Compound  Space group  Theory  Result
Tl3Pu2HfSe6  C2/m  r²SCAN+rVV10  V_zz at the Hf nucleus 4.58 ×10²¹ V/m²; asymmetry parameter of the electric field gradient at Hf 0.82; modulus of the hafnium nuclear quadrupole coupling e²Qq/h 373 MHz; highest-frequency Hf NQR line 74.2 MHz
La2Pd4Al3Si (lanthanum palladium aluminum silicide)  P-4m2  r2SCAN meta-GGA  V_zz at the La nucleus 3.63 ×10²¹ V/m²; asymmetry parameter of the electric field gradient at La 0.22; modulus of the lanthanum nuclear quadrupole coupling e²Qq/h 18.1 MHz; highest-frequency La NQR line 3.86 MHz; V_zz at the Si nucleus -2.16 ×10²¹ V/m²; asymmetry parameter of the electric field gradient at Si 0.00